BaTiO3 (C2/m), neutral H interstitial, 30-atom cell; DFT (r2SCAN); net spin moment of the cell: 1 μB; largest spin moment on one atom: 0.483 μB
tetragonal AgScTe2(101) surface (P-421m), 15.1 Å film; DFT-PBEsol; ionization potential: 5.11 eV
orthorhombic SnAu5Ag3 (Imm2); PET-OMAD-S (machine-learned potential); formation energy: -0.05 eV per atom
cubic NiMo3 (Pm-3n); r2SCAN+SOC; density of states within about 0.4 eV of the Fermi level: 1.052 states/eV per atom
hexagonal Pb3Zr5O (P63/mcm), neutral Pb antisite on the Zr site (17-fold site), 36-atom cell, from the pure elements; r2SCAN-L (remark: doubtful: it includes the strain energy of another functional's geometry); formation energy: 2.12 eV
cubic V2RbCsN4 (F-43m); PET-OMAD-S (machine-learned potential); formation energy: -0.91 eV per atom
orthorhombic CuRhTi6 (Fmmm), Ni replacing Cu, 1 in 4; DFT (r2SCAN); substitution energy: -0.52 eV
cubic ordered Hf0.5Ti0.5Cr2 (F-43m), neutral Hf antisite on the Cr site, 24-atom cell, from the pure elements; MS-PBEl; formation energy: 1.39 eV
HfSbS4 (C2/m); HSE06+D3(BJ) (remark: doubtful: it includes the strain energy of another functional's geometry); formation energy: -1.04 eV per atom
monoclinic AlGa2InO6(001) surface (C2/c), 10.4 Å film; sX-LDA; calculated smallest direct gap: 3.047 eV
orthorhombic MoHfN2(010) surface (Pnma), 6.0 Å film; hybrid DFT (HSE06); work function: 3.85 eV
PdAu3In3Sn3 (P3m1); HSEsol (remark: doubtful); density of states within about 0.4 eV of the Fermi level: 0.275 states/eV per atom
orthorhombic CdSiPAs (I212121); DFT (r2SCAN); shear modulus (Hill average): 38.51 GPa; Young's modulus (Hill average): 98.80 GPa; Poisson's ratio (Hill average): 0.283; longitudinal speed of sound in a polycrystal: 5.293 km/s; transverse speed of sound in a polycrystal: 2.913 km/s; elastic Debye temperature: 342.2 K
rutile CrO2 (P42/mnm), (100) surface, 11.0 Å film; rev-vdW-DF2+U (remark: doubtful: it includes the strain energy of another functional's geometry); surface energy: 1.56 J/m²
tetragonal Cu7Ag3(110) surface (P4mm), 5.8 Å film; hybrid DFT (HSE06); calculated band gap: 0.00 eV
ZrSeTe (P63mc), sheet, 3 layers; optB86b-vdW; density of states within about 0.2 eV of the Fermi level: 0.242 states/eV per atom
monoclinic In2B2As3Sb (Cm), neutral In vacancy (next to 2 As and 2 Sb), 48-atom cell, from the pure elements; DFT (r2SCAN); formation energy: -0.59 eV
rhombohedral MgK2C2O6 (R-3m), Ag replacing Mg, 1 in 4; DFT (r2SCAN); lattice constant a: 5.196 Å; lattice constant c: 17.39 Å; mean distance from the doped site to its 6 nearest neighbours: 2.329 Å; change in volume per atom: 2.893 %
Ti4VPd3 (P4/mmm), (110) surface, 8.1 Å film; HSE12; work function: 4.13 eV
WNi2 (P6/mmm), (10-10) surface, 14.0 Å film; MEAM (force field); surface energy: 6.76 J/m²
orthorhombic InNiCoSb (Pmma), neutral In vacancy, 32-atom cell; r2SCAN+rVV10; density of states within about 0.4 eV of the Fermi level: 0.550 states/eV per atom; spin polarisation near the Fermi level: -17.59 %; net spin moment of the cell: 9.717 μB; largest spin moment on one atom: 1.540 μB
tetragonal Rb2TeO4 (I4/mmm), neutral O vacancy (next to 1 Te), 35-atom cell; MS-B86bl; calculated widest gap near the Fermi level: 2.276 eV; calculated gap between filled and empty levels: 2.276 eV
CsCl-type AlIr, Pd replacing Ir, 1 in 16; mBEEF; substitution energy: 0.50 eV
AlB2-type YB2(10-11) surface, 15.9 Å film; DFT (r2SCAN); density of states within about 0.2 eV of the Fermi level: 0.288 states/eV per atom